Simulation summary

harmonic transition-state theory on RPBE//rev-vdW-DF2 gives the elementary step CH2C(C)CH2* → CH2C(C)CH* + H* on the Al/Cu-terminated η2-CuAl(001) surface, with cell axes ordered b < c < a a log10 of the forward rate constant in s⁻¹ at 200 °C of -6.6, a log10 of the forward rate constant in s⁻¹ at 300 °C of -3.1, a log10 of the forward rate constant in s⁻¹ at 400 °C of -0.7 and a base-10 logarithm of the per-site reverse rate constant in s⁻¹ at 300 °C and unit coverages of 6.4.

ωB97M-V//r2SCAN+rVV10 predicts that a neutral Al atom on In's site in clean (2×2)-reconstructed InP(111)A surface (1.80 nm² surface cell) (remark: r2SCAN+rVV10 missed its lab check) has a segregation energy from the fifth atomic layer to the top atomic layer (negative if favourable) of 0.31 eV and a segregation energy from the fifth to the third atomic layer (negative if favorable) of -0.03 eV.

PBEsol on HSE06 geometries predicts that a Pd dopant on a Zr site (PdZr) in monoclinic zirconia (space group P21/c) (charge +1, spin 1/2, about C1 symmetry, nucleus: Zr with 7 O at 2.03 to 2.39 Å, 2.39 Å from the atom with the most spin) (remark: hardly checked against measurements for such a metal; a lower, rearranged state exists; the isotropic part lacks core polarization) has a ⁹¹Zr dipolar hyperfine term T (A∥ = a_iso + 2T) of 0.27 MHz.

HSE gives an O vacancy with added N near the interface of SiO2 on Si0.75Ge0.25(001) strained to Si (0.3 Å into the Si0.75Ge0.25 from interface 1) (remark: one site in one model; the defect moves or rebonds away from this site; this method missed its lab check) a thermodynamic charge-state transition energy (+1/-1) from the valence band top of Si0.75Ge0.25 of 0.18 eV.

BEEF-vdW on rev-vdW-DF2 geometries gives an ordered monolayer of the amine C6H7N (R-NH2 → RNH2*, R = phenyl) on pristine MgO(100) (areal density 3.25 nm⁻², 2-molecule supercell) (remark: not checked against measurements) a reaction energy per molecule relative to the uncoated surface and gas-phase molecules (negative = favorable) of -0.73 eV.

r2SCAN+rVV10 + harmonic transition-state theory on rescaled rev-vdW-DF2 geometries and vibrations predicts that H diffusion into the stepped Rh(211) surface (inward hop of the weakest-bound H (9.9 nm⁻², 7/cell) from the most stable site at depth ≤2.15 Å to the most stable site at depth 2.15–4.3 Å, other adatoms remaining on the surface, no tunneling) (remark: not checked against measurements; the slab may have a lower magnetic state) has a lg(k/s⁻¹) at 200 °C of 7.0, a lg(k/s⁻¹) at 300 °C of 8.1 and a lg(k/s⁻¹) at 400 °C of 8.8.

RPBE gives Zr (zirconium) (space group P63/mmc) (shear plane (0001), shear direction [2-1-10], remaining stresses zero) (remark: not checked against measurements) a critical engineering shear strain at the stress peak of 16.1 %.

r²SCAN predicts that a Si dangling bond back-bonded to three Si atoms near the HfSiO4/Si(001) interface (0.6 Å into the Si from interface 1, the upper (001) face of Si against HfSiO4, total charge 0, reaction: Si-H + H′2 → Si-H′ + HH′) (remark: one path at one site in one model; the same calculation in HSE06 missed its lab check) has an initial-state energy relative to the isolated neutral passivated site and gas-phase H2 of 0.13 eV, an energy at the top of the reaction barrier, taking the isolated uncharged passivated site plus H2 in vacuum as zero of 1.73 eV and a ΔE of the final state (reference: passivated site alone at q = 0 and free H2) of 0.13 eV.

r²SCAN predicts that an O vacancy holding one H in amorphous In-Hf-Zn oxide (In:Hf:Zn = 3:1:2) (charge -1, with H bonded to Zn at 1.52 Å, and 2.54 Å from the nearest O) (remark: a learned potential made the glass; this method's wavenumbers just missed their lab check) has an ω_max of H (harmonic) of 1919 cm^-1 and a net Bader charge of H of -0.37 e.

HSE06 on r2SCAN geometries gives a Ga atom (bonded to 5 O at 1.82 to 2.26 Å) in a-In-Ga-O (cation ratio In:Ga = 1:5) (no defects, quench #7) (remark: such values missed their lab check; a learned potential made the glass) a ⁷¹Ga QCC (C_Q) of 29.8 MHz.

r²SCAN predicts that Co diffusion along the Σ5 (001) twist grain boundary in fcc Cu (remark: this method missed its lab check) has a substitutional Co energy relative to the most stable Co site there of 0.00 eV, an energy of the Co–vacancy pair on the Cu lattice sites above the Co ground-state configuration there of 0.66 eV and an interstitial or interstitialcy Co defect energy, with the most stable Co state there as zero of 0.75 eV.

r²SCAN predicts that P in place of Si at the coincidence heterointerface of tetragonal MoSi2(110) and pure Ti(0001) (solute on the most compressed Si site, 1 solute per 0.71 nm², 4:9 surface-cell match, 0.1° rotation, Ti strained 2.8% and 2.5%) (remark: not checked against measurements; an idealized interface, with no sites tried inside the Ti; a lower structure may exist; a lower, rearranged form isn't counted) has a bulk-to-segregation-site energy difference for the solute, substitutional in bulk MoSi2 as reference (negative = exothermic segregation) of -0.84 eV.

DD-r2SCAN predicts that N on O's site in ZrSiO4 (space group I41/amd) (net spin 1 μB at charge +4 and 2 μB at charge +3) (remark: it has rearranged away from the named sites; the same atoms are lower as another defect; one charge is never the lowest (negative U)) has a ΔQ in the one-dimensional configuration coordinate diagram (+4/+3) of 9.64 amu^½ Å and a maximum atomic displacement between charge states +4 and +3 of 1.25 Å.

r²SCAN predicts that (100) cleavage through a layer of interstitial H in Mo (molybdenum) (space group Im-3m) (H coverage 5.03 atoms nm⁻² or 1 per 2 primitive 1×1 cells, no net cell charge, cleavage through a 1.58 Å interlayer gap) (remark: r2SCAN probably overstates the clean faces' magnetism) has a change in relaxed cleavage energy per hydrogen atom (energy of segregation from the crystal to the cleaved surface, negative means embrittlement) of -1.42 eV and a relative shift of the relaxed separation work from the pure-crystal value of -16.9 %.

PBEsol ΔSCF on HSE06 geometries predicts that an O atom (bonded to 1 Ga at 1.84 Å and 2 Hf at 2.07 to 2.25 Å; 2.6 Å from the defect's centre; 0.7 Å into the amorphous HfO2 from the interface) at an O vacancy (charge +2; 0.5 Å into the amorphous In3GaZn2O8 from the interface) in a stack of a-HfO2/a-In3GaZn2O8 stack (remark: atoms' shifts narrowly missed their lab check; one small model of the interface; includes a wider rearrangement of the stack) has an O 1s binding energy shift relative to the average inside the defect-free amorphous HfO2 of 0.71 eV, an O 1s initial-state shift with respect to the average binding energy in the interior of the amorphous HfO2 without the defect of 0.68 eV and an O 1s CLS, screening part (ref. mean line inside defect-free a-HfO2) of 0.03 eV.

r²SCAN gives oxygen vacancy near the GeO2/Ge(110) interface (2.0 Å from interface 1 in a-GeO2, coordinated by 2 Ge) (remark: one site in one model; shallow levels aren't counted) a q for all E_F within the Ge band gap of 0.00 e.